orthorhombic Ta2NbCN2 (Amm2) by DFT (r2SCAN) => DOS within ~0.2 eV of EF 0.215 states/eV per atom
cubic CaHfIrZn (F-43m) by DFT-PBE => DOS within ~0.2 eV of EF 0.549 states/eV per atom, average Fermi velocity 5.464 10⁵ m/s
rhombohedral VSiC2 (R3m) by DFT-PBEsol => DOS within ~0.2 eV of EF 0.515 states/eV per atom, average Fermi velocity 2.647 10⁵ m/s
orthorhombic Mn2GaSi(100) (Pmn21), 7.7 Å film by DFT-PBE (remark: doubtful) => DOS within ~0.2 eV of EF 0.587 states/eV per atom, spin polarization near the Fermi level -46.83 %